With HISS, we obtain for interstitial H near the interface of amorphous SiO2 on amorphous InGaZnO4 (model 2) (3.1 Å into the amorphous InGaZnO4 from interface 1, bonded to 1 O at charge +1, bonded to 1 Zn at charge -1) (remark: one site in one model; one charge is only metastable; the glass itself may hold the carrier; its depth differs with its charge; the same calculation in HSE06 missed its lab check) a thermodynamic charge-state transition energy (+1/-1) measured from the valence band top of amorphous InGaZnO₄ of 4.08 eV.